Computed values

ordered Cs1.5K0.5RuO4 [P-3m1] by HSE06 hybrid DFT → calculated VBM–CBM gap 2.67 eV
Ba2Pd3ZnSn4 [P-4m2] by r2SCAN meta-GGA → principal EFG component Vzz at the Ba site 3.83 ×10²¹ V/m², (Vxx − Vyy)/Vzz at the Ba site 0.62, Ba quadrupolar coupling constant CQ (absolute value) 21.9 MHz, highest Ba NQR frequency 11.6 MHz, principal EFG component Vzz at the Zn site -1.01 ×10²¹ V/m², (Vxx − Vyy)/Vzz at the Zn site 0.00